First-principles data

## R3m NiS(02-21) on Pm-3m ScF3(110)
r2SCAN+rVV10 with HSE06 band edges results
remark: this method failed a lab check: a barrier's change between two metals on one substrate
barrier height ΦBn: 2.90 eV
barrier height ΦBp: 5.89 eV

## rock-salt magnesium oxide (100)/tetragonal InGaP2 (100) [zincblende (110)] junction
r2SCAN+rVV10 results
work of interfacial separation: 0.424 J/m²
shortest interfacial contact distance: 2.31 Å
interface dipole potential: -1.13 eV

## trigonal silicon ditelluride (0001) on top of cubic zinc sulfide (111)A
r2SCAN+rVV10 with HSE06 band edges results
remark: this method failed a lab check: a barrier's change between two metals on one substrate
barrier height ΦBn: 2.92 eV
barrier height ΦBp: 0.482 eV

## In0.25Ga0.75As0.25Sb0.75–In0.5625Al0.4375As0.5625Sb0.4375 heterointerface, (001) orientation, at the in-plane lattice constant of InAs
HSE06 + spin-orbit coupling results
conduction band step from In0.25Ga0.75As0.25Sb0.75 to In0.5625Al0.4375As0.5625Sb0.4375: 0.160 eV
valence band step from In0.5625Al0.4375As0.5625Sb0.4375 to In0.25Ga0.75As0.25Sb0.75: 0.398 eV
calculated Eg(In0.25Ga0.75As0.25Sb0.75): 0.347 eV
calculated Eg(In0.5625Al0.4375As0.5625Sb0.4375): 0.905 eV

## orthorhombic bismuth scandium hafnium oxide (BiScHf2O8) in Imm2
r²SCAN results
D_calc: 8.02 g/cm3
cohesive energy (E_coh): 6.41 eV per atom

## tetragonal Ag2BaGeS4 (001) covered by cubic potassium chloride (100)
r2SCAN+rVV10 with HSE06 band edges results
valence band step from Ag2BaGeS4 to KCl: -2.60 eV
conduction band step from Ag2BaGeS4 to KCl: 2.37 eV

## indium monoselenide (0001) (P-6m2) covered by trigonal tin disulfide (0001)
r2SCAN+rVV10 with HSE06 band edges results
valence band step from InSe to SnS2: -1.48 eV
conduction band step from InSe to SnS2: -0.301 eV

## cubic TbHg (100)/4H silicon carbide (11-20) junction
r2SCAN+rVV10 results
remark: this method failed a lab check: work of separation
work of interfacial separation: 3.57 J/m²